the gas-phase reaction Al(CH3)I2 → AlI + CH3I was studied in transition-state theory on r2SCAN-D4//PBE0-D3(BJ) with Lindemann falloff (remark: the same calculation in ωB97M-V missed its lab check on main-group rates; the program warned about an electronic state), where its log10 of the rate constant in s⁻¹ (300 °C, in 100 Pa of N2) equals -20.2.
The reaction Si-O + HBr → Si-Br + H-O of one molecule with one Si-O bond in fluorosilicate glass (SiOF) with 7% F (modelled as Si36F8O68) (at one 1.62 Å bond picked as typical, with the attacked Si bonded to 4 O, and the leaving O to 2 Si at an angle of 150° to the bond) was studied in transition-state theory on r2SCAN+rVV10 (remark: not checked against measurements; the glass is a bond-switching model; may be several orders of magnitude too high; rough, as the saddle's unstable mode wasn't resolved; no tunnelling or back reaction), where its log10 of the rate constant in s⁻¹ (once the molecule is beside the bond, 25 °C) equals -18.5 and its log10 of the rate per bond in s⁻¹ (in equilibrium with the gas at 1 bar, 25 °C) equals -24.0.
outward diffusion of O at the Si-terminated C49-TiSi2(021) surface (axes a < c < b, 1.2 O atoms/nm², from its most stable site up to 2.37 Å deep to that on the surface) was studied in RPBE + harmonic transition-state theory on rescaled rev-vdW-DF2 geometries and vibrations (remark: not checked against measurements; the real surface would probably be partly covered by its own adatoms; metastable, as a structure with a displaced host atom lies lower; the saddle leads to a state with a displaced host atom), where its log10 of the rate constant in s⁻¹ (200 °C) equals 9.7, its log10 of the rate constant in s⁻¹ (300 °C) equals 10.3 and its log10 of the rate constant in s⁻¹ (400 °C) equals 10.6.
Within RPBE + harmonic transition-state theory on rescaled rev-vdW-DF2 geometries and vibrations, B in-diffusion at the Al-terminated (110) surface of γ-TiAl (indices of the four-atom cell, 1.5 B atoms/nm², from its most stable site up to 2.15 Å deep to that 2.15 to 5 Å deep) (remark: not checked against measurements; a whole plane shifted sideways, so it may depend on the slab's size) is found to have a log10 of the rate constant in s⁻¹ (200 °C) of -10.1, a log10 of the rate constant in s⁻¹ (300 °C) of -6.1 and a log10 of the rate constant in s⁻¹ (400 °C) of -3.2.
Within rev-vdW-DF2 + harmonic transition-state theory, outward hopping of atomic N at the Pt(111) facet (the most weakly bound atom of an adsorbed layer of 10.6 N atoms/nm² (5 per cell), with the others left on the surface, from its most stable site up to 2.15 Å deep to that on the surface) (remark: not checked against measurements) is found to have a log10 of the rate constant in s⁻¹ (200 °C) of -1.4, a log10 of the rate constant in s⁻¹ (300 °C) of 1.1 and a log10 of the rate constant in s⁻¹ (400 °C) of 2.9.
inward diffusion of H at the Mo(100) surface (the most weakly bound atom of an adsorbed layer of 10.1 H atoms/nm² (8 per cell), with the others left on the surface, from its most stable site on the surface to that up to 2.15 Å deep, no tunneling) was studied in r2SCAN+rVV10 + harmonic transition-state theory on rescaled rev-vdW-DF2 geometries and vibrations (remark: not checked against measurements; the saddle leads to a state with another adatom moved), where its log10 of the rate constant in s⁻¹ (200 °C) equals 2.9, its log10 of the rate constant in s⁻¹ (300 °C) equals 4.7 and its log10 of the rate constant in s⁻¹ (400 °C) equals 6.0.
Within RPBE + harmonic transition-state theory on rescaled rev-vdW-DF2 geometries and vibrations, outward diffusion of N at the ferromagnetic Co(0001) surface (the most weakly bound atom of an adsorbed layer of 10.5 N atoms/nm² (5 per cell), with the others left on the surface, from its most stable site 2.15 to 4.3 Å deep to that up to 2.15 Å deep) (remark: not checked against measurements) is found to have a log10 of the rate constant in s⁻¹ (200 °C) of 0.4, a log10 of the rate constant in s⁻¹ (300 °C) of 2.6 and a log10 of the rate constant in s⁻¹ (400 °C) of 4.2.
N penetration into W(110) (the most weakly bound atom of an adsorbed layer of 10.5 N atoms/nm² (6 per cell), with the others left on the surface, from its most stable site up to 2.15 Å deep to that 2.15 to 4.3 Å deep) was studied in r2SCAN+rVV10 + harmonic transition-state theory on rescaled rev-vdW-DF2 geometries and vibrations (remark: not checked against measurements), where its log10 of the rate constant in s⁻¹ (200 °C) equals -10.7, its log10 of the rate constant in s⁻¹ (300 °C) equals -6.6 and its log10 of the rate constant in s⁻¹ (400 °C) equals -3.7.
The reaction Si-Si + H2 → Si-H + H-Si of one molecule with one Si-Si bond in glassy SiO_x at x = 1.5 (Si44O66 structural model) (at one 2.36 Å bond picked for a low transition state, with the attacked Si bonded to 2 O and 2 Si, and the leaving Si to 2 O and 2 Si at angles of 97°, 115° and 117° to the bond) was studied in transition-state theory on r2SCAN+rVV10 (remark: not checked against measurements; the glass is a bond-switching model; other bonds change too; may be several orders of magnitude too high; the highest of 2 saddles; no tunnelling or back reaction), where its log10 of the rate constant in s⁻¹ (once the molecule is beside the bond, 25 °C) equals -10.6 and its log10 of the rate per bond in s⁻¹ (in equilibrium with the gas at 1 bar, 25 °C) equals -23.5.
inward diffusion of O at the Si-terminated hexagonal MoSi2(10-11) surface (1.4 O atoms/nm², from its most stable site on the surface to that up to 2.15 Å deep) was studied in RPBE + harmonic transition-state theory on rescaled rev-vdW-DF2 geometries and vibrations (remark: not checked against measurements; the saddle leads to a state with a displaced host atom), where its log10 of the rate constant in s⁻¹ (200 °C) equals -15.5, its log10 of the rate constant in s⁻¹ (300 °C) equals -10.5 and its log10 of the rate constant in s⁻¹ (400 °C) equals -7.0.
Within r2SCAN+rVV10 + harmonic transition-state theory on rescaled rev-vdW-DF2 geometries and vibrations, diffusion of subsurface F toward the Si/Ti-terminated Ti5Si3(0001) surface (2.1 F atoms/nm², from its most stable site up to 2.15 Å deep to that on the surface) (remark: not checked against measurements; the slab may have a lower magnetic state; not fully relaxed) is found to have a log10 of the rate constant in s⁻¹ (200 °C) of 6.5, a log10 of the rate constant in s⁻¹ (300 °C) of 7.5 and a log10 of the rate constant in s⁻¹ (400 °C) of 8.2.
The reaction Sn-O + H2 → Sn-H + H-O of one molecule with one Sn-O bond in ZnSnO3 (amorphous) (at one 1.96 Å bond picked for a low transition state, with the attacked Sn bonded to 5 O, and the leaving O to 2 Zn and 1 Sn at angles of 104° and 124° to the bond) was studied in transition-state theory on r2SCAN+rVV10 (remark: not checked against measurements; a learned potential made the glass; the search is unsure in glasses with a metal; reducing the cations instead may be far more favourable; the attacked bond doesn't fully break; a higher saddle may lie on the way; no tunnelling or back reaction), where its log10 of the rate constant in s⁻¹ (once the molecule is beside the bond, 400 °C) equals 10.3 and its log10 of the rate constant in s⁻¹ (once the molecule is beside the bond, 900 °C) equals 11.4.